Simulation summary

Calculations on YNb2Al4 (space group I4/mmm) with DFT (r2SCAN) yield a net spin moment of 0.0 μB/atom. With r²SCAN+rVV10, we obtain for TmBO3 (space group Ama2, no. 40) (remark: 4f moments left out) a net spin moment of 0.0 μB/atom. With DFT (r2SCAN), we obtain for AuNd3O (space group Cmcm, no. 63) (remark: 4f moments left out) a net spin moment of 0.0 μB/atom. With DFT (r2SCAN), we obtain for PtTc5Zr6 (space group Immm, no. 71) a net spin moment of 0.0 μB/atom. With r²SCAN+rVV10, we obtain for TaAg3Te2Se2 (space group Cmm2, no. 35) a net spin moment of 0.0 μB/atom. With r²SCAN+rVV10, we obtain for AuNb2Se6 (space group C2/m) a net spin moment of 0.0 μB/atom. With DFT (r2SCAN), we obtain for ZnTi3O (space group Cmcm, no. 63) a net spin moment of 0.0 μB/atom. Calculations on Al2Y3 (space group P42/mnm, no. 136) with DFT (r2SCAN) yield a net spin moment of 0.0 μB/atom. Calculations on SnSbTe3 (space group P21/m) with r²SCAN+rVV10 yield a net spin moment of 0.0 μB/atom. With hybrid DFT (HSE06), we obtain for CaSb4O9 (space group P2/c) a net spin moment of 0.0 μB/atom. Calculations on CuZnGaTe3 (space group Cm) with r²SCAN+rVV10 yield a net spin moment of 0.0 μB/atom. With DFT (r2SCAN), we obtain for GaHg2AgSe4 (space group I-42m, no. 121) a net spin moment of 0.0 μB/atom. With DFT (r2SCAN), we obtain for Ni2Si3 (space group P63/mmc, no. 194) a net spin moment of 0.0 μB/atom. Calculations on Bi2In2S5 (space group P-3m1) with r²SCAN+rVV10 yield a net spin moment of 0.0 μB/atom. With r²SCAN+U, we obtain for FeCaO2 (space group R-3m, no. 166) (remark: the magnetic order is undecided) a net spin moment of 0.0 μB/atom. Calculations on TcNbSc (space group P4/nmm, no. 129) with r²SCAN+rVV10 yield a net spin moment of 0.0 μB/atom.